First-principles data

formula; symmetry; method; result
MgCu₂I₄; P4̄2m, no. 111; r2SCAN+rVV10; "electric field gradient (EFG) Vzz at copper nuclei -0.47 ×10²¹ V/m²; asymmetry parameter of the electric field gradient at Cu 0.25; Cu quadrupolar coupling magnitude 2.49 MHz; frequency of the uppermost Cu NQR line 1.26 MHz; electric field gradient (EFG) Vzz at magnesium nuclei 0.008 ×10²¹ V/m²; asymmetry parameter of the electric field gradient at Mg 0.00"
TaPbSe₂; P6̄m2, no. 187; r2SCAN; "electric field gradient (EFG) Vzz at lead nuclei 76.1 ×10²¹ V/m²; asymmetry parameter of the electric field gradient at Pb 0.00; electric field gradient (EFG) Vzz at tantalum nuclei -8.82 ×10²¹ V/m²; asymmetry parameter of the electric field gradient at Ta 0.00; Ta quadrupolar coupling magnitude 676 MHz; frequency of the uppermost Ta NQR line 145 MHz"
KAs₂Se₄; P1̄, no. 2; r2SCAN+rVV10; "electric field gradient (EFG) Vzz at potassium nuclei -1.45 ×10²¹ V/m²; asymmetry parameter of the electric field gradient at K 0.65; K quadrupolar coupling magnitude 2.11 MHz; frequency of the uppermost K NQR line 1.13 MHz"
MnNiTeS; R3m, no. 160; r2SCAN+rVV10; "electric field gradient (EFG) Vzz at nickel nuclei -1.20 ×10²¹ V/m²; asymmetry parameter of the electric field gradient at Ni 0.00; Ni quadrupolar coupling magnitude 4.70 MHz; frequency of the uppermost Ni NQR line 2.35 MHz; electric field gradient (EFG) Vzz at manganese nuclei 3.84 ×10²¹ V/m²; asymmetry parameter of the electric field gradient at Mn 0.00"
Ga₂InPt; Cmcm, no. 63; r2SCAN; "electric field gradient (EFG) Vzz at indium nuclei 20.9 ×10²¹ V/m²; asymmetry parameter of the electric field gradient at In 0.88; In quadrupolar coupling magnitude 390 MHz; frequency of the uppermost In NQR line 60.7 MHz; electric field gradient (EFG) Vzz at gallium nuclei -1.52 ×10²¹ V/m²; asymmetry parameter of the electric field gradient at Ga 0.16"
PtP2O6; Pmna; r2SCAN; "electric field gradient (EFG) Vzz at phosphorus nuclei -6.00 ×10²¹ V/m²; asymmetry parameter of the electric field gradient at P 0.87"
Zn₃IrCa; Cmcm, no. 63; r2SCAN; "electric field gradient (EFG) Vzz at calcium nuclei -3.85 ×10²¹ V/m²; asymmetry parameter of the electric field gradient at Ca 0.11; Ca quadrupolar coupling magnitude 3.80 MHz; frequency of the uppermost Ca NQR line 0.812 MHz"
MoBiO₄F; P2₁/c, no. 14; r2SCAN; "electric field gradient (EFG) Vzz at bismuth nuclei -9.30 ×10²¹ V/m²; asymmetry parameter of the electric field gradient at Bi 0.15; Bi quadrupolar coupling magnitude 94.9 MHz; frequency of the uppermost Bi NQR line 15.8 MHz; electric field gradient (EFG) Vzz at molybdenum nuclei 3.74 ×10²¹ V/m²; asymmetry parameter of the electric field gradient at Mo 0.97"